lithium iron(III) phosphate in P2_1/c was studied in r2SCAN+U, where its net magnetic moment μ equals 0.00 μB per atom.